crystal & symmetry & system & functional & remark & result \\
\hline
Pt(111)-(2×2) with 0.25 ML of O in fcc sites & - & C atom (in C9H15Pt; bonded to H, 2 C and Pt; one of 3 alike) of the adsorbed product of the step Pt(MeCp)Me3 → C9H15Pt* + H* (Pt(MeCp)Me3 dissociates at a C-H bond of the ring's methyl), coverage 0.94 per nm² & r²SCAN on r²SCAN+rVV10 geometries & the program warned about the relaxation's electronic state; the product may have lower forms & Bader charge of C (ground state) -0.10 e; Bader charge of C (with the core hole, counting its charge) -1.23 e; adsorbate's gain of Bader electrons with the core hole (which overstates the charge transfer) 0.70; range of the initial-state C 1s shifts over the like atoms (highest less lowest) 0.09 eV \\
hydroxylated α-Al2O3(0001), with 15.3 bridging OH per nm² & - & C atom (in a molecule with no bond to the surface; bonded to N and 2 C; C-N 1.36 Å, C-C 1.40 to 1.41 Å) of intact adsorbed benzotriazole, coverage 0.73 per nm² & r²SCAN on r²SCAN+rVV10 geometries & - & Bader charge of C (ground state) 0.35 e; Bader charge of C (with the core hole, counting its charge) -0.80 e; adsorbate's gain of Bader electrons with the core hole (which overstates the charge transfer) 0.09 \\
fluorinated monoclinic HfO2(001), with 7.6 bridging F per nm² & - & C atom (bonded to 3 F and C; C-F 1.31 to 1.42 Å, C-C 1.55 Å) of intact adsorbed hexafluoroacetylacetone (enol), coverage 0.95 per nm² & r²SCAN on r²SCAN+rVV10 geometries & one of several forms of this termination; the surface is metastable, as it has a lower form; at best metastable, as a reacted form is lower & Bader charge of C (ground state) 1.83 e; Bader charge of C (with the core hole, counting its charge) 0.91 e; adsorbate's gain of Bader electrons with the core hole (which overstates the charge transfer) 0.19 \\
clean (110) surface of tantalum & - & C atom (in C2H5Al; bonded to 3 H and Al) of reacted AlMe2Cl (split into C2H5Al (on Ta), H (on Ta) and Cl (on Ta)), coverage 0.81 per nm² & r²SCAN on r²SCAN+rVV10 geometries & other products may be lower; a charge-transfer final state, so the main line may lie higher & Bader charge of C (with the core hole, counting its charge) -1.38 e; adsorbate's gain of Bader electrons with the core hole (which overstates the charge transfer) 0.76 \\
4H-SiC & P63mc & Al on Si's site next to As on Si's site, 4H polytype, charge 0, on the Si site with 4 C at 1.89 to 1.90 Å and the Si site with 4 C at 1.88 to 1.89 Å, atom: C with 2 Si at 1.87 Å, 1 As at 1.89 Å and 1 Al at 1.99 Å, 1.9 Å from the defect & r2SCAN & - & Bader charge of C (ground state) -2.27 e; change in the Bader charge of C (from the perfect crystal) 0.46 e \\
clean AlN(10-10) & - & C atom (bonded to O and Co) of intact adsorbed CoCp(CO)2, coverage 1.08 per nm² & r²SCAN on r²SCAN+rVV10 geometries & less sure, as electrons probably drifted into a level that the hole pulls down & Bader charge of C (with the core hole, counting its charge) 0.14 e; adsorbate's gain of Bader electrons with the core hole (which overstates the charge transfer) 0.30 \\
pristine bixbyite-type In$_2$O$_3$(111) & - & C atom (bonded to 3 H and N; one of 4 alike) of intact adsorbed SiMe2(NMe2)2, coverage 0.56 per nm² & r²SCAN on r²SCAN+rVV10 geometries & - & Bader charge of C (ground state) 0.23 e; Bader charge of C (with the core hole, counting its charge) -0.81 e; adsorbate's gain of Bader electrons with the core hole (which overstates the charge transfer) 0.14; range of the initial-state C 1s shifts over the like atoms (highest less lowest) 0.39 eV \\
bare (10-10) face of beta-Si$_3$N$_4$ & - & C atom (in C5H7O2; bonded to O and 2 C; one of 2 alike) of reacted acetylacetone (enol) (split into C5H7O2 (on Si) and H (on N)), coverage 0.76 per nm² & r²SCAN on r²SCAN+rVV10 geometries & other products may be lower & Bader charge of C (ground state) 0.58 e \\
dehydrated a-SiO$_2$ surface carrying free OH groups (1.4 per nm²) alongside strained, exposed Si atoms & - & C atom (bonded to O and Co; one of 2 alike) of intact adsorbed CoCp(CO)2, coverage 0.69 per nm² & r²SCAN on r²SCAN+rVV10 geometries & one small patch, and a learned potential made the glass; the surface is metastable, as it has a lower form; at best metastable, as a reacted form is lower & Bader charge of C (ground state) 1.04 e \\
TiSi$_2$ (titanium disilicide) & Cmcm & carbon interstitial (C$_{\mathrm{i}}$), most stable site, C next to 3 Si and 2 Ti & r2SCAN & - & Bader charge of C -2.51 e; Bader volume of C 12.8 Å³ \\
clean (-111)-oriented monoclinic ZrO$_2$ surface & - & C atom (in C2H6N; bonded to 3 H and N; C-N 1.43 Å) of the adsorbed product of the step Hf(NMe2)3* → Hf(NMe2)2* + NMe2* (earlier: Hf(NMe2)4 dissociates at its bond to NMe2), coverage 0.75 per nm² & r²SCAN on r²SCAN+rVV10 geometries & the product may have lower forms & Bader charge of C (ground state) 0.44 e; Bader charge of C (with the core hole, counting its charge) -0.76 e; adsorbate's gain of Bader electrons with the core hole (which overstates the charge transfer) 0.25 \\
clean (111) surface of copper & - & C atom (bonded to 2 H, C and Zn; one of 2 alike) of intact adsorbed ZnEt2, coverage 0.67 per nm² & r²SCAN on r²SCAN+rVV10 geometries & at best metastable, as a reacted form is lower & Bader charge of C (ground state) -0.32 e; Bader charge of C (with the core hole, counting its charge) -1.12 e; adsorbate's gain of Bader electrons with the core hole (which overstates the charge transfer) 0.48; range of the initial-state C 1s shifts over the like atoms (highest less lowest) 0.09 eV \\
clean (111) surface of palladium & - & C atom (bonded to H, O and 2 C) of intact adsorbed iPrOH, coverage 0.95 per nm² & r²SCAN on r²SCAN+rVV10 geometries & - & Bader charge of C (ground state) 0.47 e; Bader charge of C (with the core hole, counting its charge) -0.61 e; adsorbate's gain of Bader electrons with the core hole (which overstates the charge transfer) 0.35 \\
clean In$_{0.5}$Ga$_{0.5}$As(110) & - & C atom (bonded to 3 H and C; one of 2 alike) of intact adsorbed acetylacetone (enol), coverage 0.69 per nm² & r²SCAN on r²SCAN+rVV10 geometries & the alloy is an ordered stand-in & Bader charge of C (ground state) -0.08 e; range of the initial-state C 1s shifts over the like atoms (highest less lowest) 0.27 eV \\
bare Ge(100), with buckled dimers (p(2×2)) & - & C atom (bonded to H, C and 2 Co) of intact adsorbed dicobalt hexacarbonyl tert-butylacetylene, coverage 0.78 per nm² & r²SCAN on r²SCAN+rVV10 geometries & partly dissociated, with a bond stretched by over 18%; less sure, as electrons probably drifted into a level that the hole pulls down & Bader charge of C (with the core hole, counting its charge) -1.17 e; adsorbate's gain of Bader electrons with the core hole (which overstates the charge transfer) 0.37 \\
bare RuAl(110) & - & C atom (bonded to H and 2 C, and to Ru of the surface; one of 4 alike) of intact adsorbed phenol, coverage 1.00 per nm² & r²SCAN on r²SCAN+rVV10 geometries & - & Bader charge of C (ground state) -0.06 e; Bader charge of C (with the core hole, counting its charge) -1.18 e; adsorbate's gain of Bader electrons with the core hole (which overstates the charge transfer) 0.85; range of the initial-state C 1s shifts over the like atoms (highest less lowest) 0.31 eV \\
Mo(110), with half a layer of O in threefold hollows (2×1) & - & C atom (in C13H17HfO; bonded to 3 C and Hf; one of 2 alike) of reacted Hf(MeCp)2Me(OMe) (split into C13H17HfO (on Mo and O) and CH3 (on Mo)), coverage 0.55 per nm² & r²SCAN on r²SCAN+rVV10 geometries & other products may be lower & Bader charge of C (ground state) -0.16 e; Bader charge of C (with the core hole, counting its charge) -1.24 e; adsorbate's gain of Bader electrons with the core hole (which overstates the charge transfer) 0.59 \\
HfZrO$_4$ (HZO) & Pc & carbon–tantalum defect pair (C$_{\mathrm{O}}$–Ta$_{\mathrm{Hf}}$), polar orthorhombic phase, Hf and Zr in alternate (001) planes, charge +3, on the O site with 2 Hf at 2.04 to 2.13 Å and 1 Zr at 2.17 Å, atom: C with 2 O at 1.49 to 1.51 Å, 1 Ta at 2.04 Å and 1 Hf at 2.29 Å, part of the defect & r2SCAN & - & Bader charge of C (ground state) 0.04 e \\
clean Cu$_2$O(111) & - & C atom (in C11H19O2; bonded to H and 2 C) of reacted 2,2,6,6-tetramethyl-3,5-heptanedione (enol) (split into C11H19O2 (on Cu) and H (on O)), coverage 0.81 per nm² & r²SCAN on r²SCAN+rVV10 geometries & another termination may be more stable; the surface is metastable, as it has a lower form; includes a rearrangement of the slab; other products may be lower; less sure, as electrons probably drifted into a level that the hole pulls down & Bader charge of C (with the core hole, counting its charge) -1.27 e; adsorbate's gain of Bader electrons with the core hole (which overstates the charge transfer) 0.26 \\
clean (111) surface of iridium & - & C atom (in a molecule with no bond to the surface; bonded to 3 H and Si; one of 6 alike) of intact adsorbed SiMe3(NHSiMe3), coverage 0.98 per nm² & r²SCAN on r²SCAN+rVV10 geometries & at best metastable, as a reacted form is lower & Bader charge of C (ground state) -0.76 e; range of the initial-state C 1s shifts over the like atoms (highest less lowest) 0.37 eV \\
clean hexagonal La$_2$O$_3$(0001) & - & C atom (bonded to 3 H and C; one of 2 alike) of intact adsorbed iPrOH, coverage 0.83 per nm² & r²SCAN on r²SCAN+rVV10 geometries & a little less sure, as it converged slowly & Bader charge of C (with the core hole, counting its charge) -1.09 e; adsorbate's gain of Bader electrons with the core hole (which overstates the charge transfer) 0.09 \\
clean NiSi(010) (Pnma setting, b the shortest axis) & - & C atom (bonded to N and 3 C) of intact adsorbed tBuNH2, coverage 0.89 per nm² & r²SCAN on r²SCAN+rVV10 geometries & the thin slab distorts; the surface is metastable, as it has a lower form; the hole is probably overscreened in this small cell & Bader charge of C (with the core hole, counting its charge) -0.73 e; adsorbate's gain of Bader electrons with the core hole (which overstates the charge transfer) 0.37 \\
clean (111) surface of rhodium & - & C atom (in C2H5; bonded to 3 H and C; one of 2 alike) of the adsorbed product of the step ZnEt* → Zn* + Et* (earlier: ZnEt2 dissociates at its bond to Et), coverage 1.01 per nm² & r²SCAN on r²SCAN+rVV10 geometries & the product may have lower forms & Bader charge of C (ground state) -0.05 e; Bader charge of C (with the core hole, counting its charge) -1.12 e; adsorbate's gain of Bader electrons with the core hole (which overstates the charge transfer) 0.60 \\
bare diamond(100), with symmetric dimers (2×1) & - & C atom (bonded to H and 2 C, and to C of the surface; one of 3 alike) of intact adsorbed pyridine, coverage 0.99 per nm² & r²SCAN on r²SCAN+rVV10 geometries & - & Bader charge of C (ground state) -0.04 e; Bader charge of C (with the core hole, counting its charge) -1.05 e; adsorbate's gain of Bader electrons with the core hole (which overstates the charge transfer) 0.71; range of the initial-state C 1s shifts over the like atoms (highest less lowest) 0.15 eV \\